With r²SCAN+U+rVV10, we obtain for TlMnICl2 in P2_1/m an average net Bader charge per Tl atom of 0.69 e, an average net Bader charge per Mn atom of 1.37 e, an average net Bader charge per I atom of -0.59 e and an average net Bader charge per Cl atom of -0.73 e. With r²SCAN, we obtain for CaPt2Si in P6222 a closest Pt–Si contact distance of 2.32 Å and a closest Ca–Pt contact distance of 3.12 Å. With r²SCAN, we obtain for ordered Hf0.75Zr0.25V2 in P3m1 a mean Bader atomic volume of hafnium of 16.9 Å3, a mean Bader atomic volume of zirconium of 16.3 Å3 and a mean Bader atomic volume of vanadium of 16.7 Å3. Calculations on (H3O)2SO4·6H2O in Cc with r²SCAN+rVV10 yield an E_form of -1.12 eV per atom. With r²SCAN, we obtain for YCo2Al9 in P6/mmm a reflectivity at 450 nm of 55 %, a reflectivity at 550 nm of 61 %, a reflectivity at 633 nm of 61 % and a reflectivity at 650 nm of 62 %. Calculations on ScTa4Mn5 in P4/mmm with r²SCAN yield a stiffness matrix element C11 of 340 GPa, a stiffness matrix element C12 of 77.9 GPa, a stiffness matrix element C13 of 84.5 GPa, a stiffness matrix element C33 of 219 GPa, a stiffness matrix element C44 of 84.9 GPa and a stiffness matrix element C66 of 77.6 GPa. With r²SCAN, we obtain for Ca3Pd2Ge4 in C2/m an unscreened plasma frequency of 3.34 eV, a root mean square (RMS) electron velocity on the Fermi surface of 4.61 ×10⁵ m/s, a resistivity–mean free path product (ρλ) of 22.3 ×10⁻¹⁶ Ω m², a minimum unscreened plasma frequency of 2.38 eV, a max. plasma freq. of 4.27 eV and a figure of merit ρλ along the optimal transport axis of 15.0 ×10⁻¹⁶ Ω m². Calculations on Hf8Si in I4/mmm with r²SCAN yield a reflectivity at 450 nm of 48 %, a reflectivity at 550 nm of 55 %, a reflectivity at 633 nm of 59 % and a reflectivity at 650 nm of 60 %. With r²SCAN+U, we obtain for Ba2MnF6 in P-3m1 an average manganese spin moment with its induced spin polarisation included of 5 μ_B. Calculations on Ca2Ni6AlSi in R-3 with r²SCAN yield a ρλ figure of merit along the worst transport axis of 48.0 ×10⁻¹⁶ Ω m². Calculations on In3SnBi2 in C2/c with r²SCAN+rVV10 yield a Sn 5p-band center vs. EF (occupied states) of -3.07 eV, a number of electrons in occupied 6s states per Bi atom of 1.8, a Bi 6s-band center vs. EF (occupied states) of -10.76 eV, a number of electrons in occupied 6p states per Bi atom of 3.0 and a Bi 6p-band center vs. EF (occupied states) of -2.84 eV. With r²SCAN+rVV10, we obtain for Rb3ScU2S6 in C2/m a calculated VBM-to-CBM gap of the insulating spin channel of 2.91 eV. Calculations on Ga2Al5 in C2/c with r²SCAN yield an Im ε_inter at ħω = 3 eV of 5.7 and an Im ε_inter at ħω = 5 eV of 1.1. With r²SCAN, we obtain for Rh3Pt2Cu in C2/m a DOS(EF) of 1.17 per eV per atom. With r²SCAN, we obtain for La13Al2 in P-1 a net spin moment of 0.05 Bohr magnetons per atom. Calculations on RbK2OsO4 in I-4m2 with r²SCAN shifted to the HSE06 gap yield a refractive index perpendicular to the c axis at 589 nm of 2.09 and a n (E ∥ c, λ = 589 nm) of 1.70. With r²SCAN+rVV10, we obtain for La2Y2O in P4/mmm a principal EFG component Vzz at the La site of -15.5 ×10²¹ V/m², an asymmetry parameter of the electric field gradient at La of 0.17, a magnitude of e²qQ/h at the La site of 77.1 MHz, a highest-frequency La NQR line of 16.5 MHz, a principal EFG component Vzz at the O site of -2.42 ×10²¹ V/m² and an asymmetry parameter of the electric field gradient at O of 0.00. With r²SCAN, we obtain for MgAgZn2 in I-4m2 a reflectivity at 450 nm of 76 %, a reflectivity at 550 nm of 79 %, a reflectivity at 633 nm of 75 % and a reflectivity at 650 nm of 75 %. Calculations on Ta4W3Ru in Pmmm with r²SCAN yield a ρλ figure of merit along the worst transport axis of 13.5 ×10⁻¹⁶ Ω m². With r²SCAN+rVV10, we obtain for PdGa2Br8 in C2/m a number of electrons in occupied 4d states per Pd atom of 8.9, a VBM-referenced center of mass of the occupied Pd 4d partial DOS of -1.58 eV, a number of electrons in occupied 4s states per Ga atom of 1.0, a VBM-referenced center of mass of the occupied Ga 4s partial DOS of -7.30 eV, a number of electrons in occupied 4p states per Ga atom of 1.6 and a number of electrons in occupied 4p states per Br atom of 5.3. With HSE, we obtain for Li2PbHgBr6 in R3 a calculated minimum direct band gap of 3.13 eV, a bandgap calculated with spin–orbit coupling (SOC) of 2.81 eV and a calculated minimum direct band gap with spin-orbit coupling of 2.91 eV. With r²SCAN, we obtain for LaRhZn2 in Cmcm a shear modulus of 20.2 GPa, an elastic modulus (E) of 55.6 GPa, a lateral contraction ratio ν of 0.38, a mass density of 7.89 g cm⁻³, a B of 71.2 GPa and a universal anisotropic index of 8.2. With r²SCAN, we obtain for ordered Pd2Sb0.5As0.5 in Cmc2_1 a number of electrons in occupied 4d states per Pd atom of 9.3, a Pd 4d-band center vs. EF (occupied states) of -3.14 eV, a number of electrons in occupied 5s states per Sb atom of 1.5, a Sb 5s-band center vs. EF (occupied states) of -10.44 eV, a number of electrons in occupied 5p states per Sb atom of 3.2 and a Sb 5p-band center vs. EF (occupied states) of -4.65 eV. Calculations on Ca3Th2HfP6 in C2/m with r²SCAN yield a magnitude of e²qQ/h at the Hf site of 75.8 MHz and a highest-frequency Hf NQR line of 15.8 MHz. With r²SCAN+U+rVV10, we obtain for RaFe2I8 in P-1 an energy above the convex hull of 89 meV atom⁻¹, a mass density of 4.59 g cm⁻³ and a formation enthalpy with spin-orbit coupling of -0.698 eV per atom. Calculations on Ce2Ni5B4 in C2/m with r²SCAN yield a number of electrons in occupied 5d states per Ce atom of 2.3, a Ce 5d-band center vs. EF (occupied states) of -3.02 eV, a number of electrons in occupied 4f states per Ce atom of 1.1, a Ce 4f-band center vs. EF (occupied states) of -0.79 eV, a number of electrons in occupied 3d states per Ni atom of 8.7 and a Ni 3d-band center vs. EF (occupied states) of -2.38 eV. Calculations on CoRh2Ir in I4/mmm with r²SCAN yield a closest Co–Ir contact distance of 2.66 Å and a NN Rh–Rh separation of 2.66 Å. Calculations on Cu3Nb(PO4)4 in Pm with r²SCAN yield an E_form of -1.95 eV per atom. Calculations on ordered Ba0.5Sr0.5Mg in Fm-3m with r²SCAN yield an Im ε_inter at ħω = 3 eV of 5.9 and an Im ε_inter at ħω = 5 eV of 2.2. With r²SCAN shifted to the HSE06 gap, we obtain for kesterite Cu2ZnGeSe4 a refractive index perpendicular to the c axis at 589 nm of 4.16 and a n (E ∥ c, λ = 589 nm) of 3.74. Calculations on ordered Mo3Ge0.5Si0.5 in Pm-3 with r²SCAN (remark: metallic, and in good metals electrons carry most of the heat) yield a Wiedemann–Franz electronic thermal conductivity at 300 K of 51 W/mK, a Pugh's ductility index (B/G) of 1.92, a longitudinal wave velocity of 6.80 km s⁻¹, a sound velocity vT (shear mode) of 3.77 km s⁻¹, an average elastic wave velocity vm of 4.20 km s⁻¹, a θD of 510 K and a minimum phonon thermal conductivity of 1.3 W/mK. With r²SCAN, we obtain for L10 AgAu a real dielectric function ε1(633 nm) of -15 and an absorptive part ε2 of the complex permittivity for 633 nm light of 2.3.